First-principles data

formula & symmetry & system & method & remark & result \\
\hline
Mn3FeCoPd2Ni & C2/m & - & DFT-PBEsol & - & calculated band gap 0.00 eV \\
Hf$_{2}$ZrVN$_{4}$ & #160 & - & vdW-DF-cx & - & density of states within about 0.2 eV of the Fermi level 0.468 states/eV per atom \\
YPd$_{6}$Sb$_{4}$ & #187 & substitutional P on the Sb site (6-fold site), 1 of 12 replaced & PET-MAD-S 1.6 (machine-learned potential) & - & substitution energy -0.19 eV \\
cubic perovskite BaOsO$_{3}$ & - & neutral vacancy on the Ba sublattice, supercell of 35 atoms & DFT-r2SCAN & - & density of states within about 0.4 eV of the Fermi level 0.369 states/eV per atom; spin polarisation near the Fermi level -0.09 %; largest spin moment on one atom 1.044 μB \\
HfZrMo$_{4}$O$_{16}$ & #5 & - & DFT-HSE06 & - & energy of mixing from HfMo2O8 and ZrMo2O8 in the C2/c structure 0.193 meV/atom \\
YbPdPb(10-10) surface & #189 & 6.8 Å slab & PET-OMat-S (machine-learned potential) & - & surface energy 0.92 J/m2 \\
FeCo$_{4}$Ni$_{3}$B$_{4}$ & #38 & substitutional Ru on the Co site (next to 4 B, 2 Co and 9 Ni), 1 of 12 replaced & DFT-HSE06 & doubtful: it includes the strain energy of another functional's geometry & substitution energy 0.19 eV \\
Ta$_{2}$PtCoCu$_{2}$Al$_{2}$ & #115 & - & HSEsol & - & density of states within about 0.4 eV of the Fermi level 0.250 states/eV per atom \\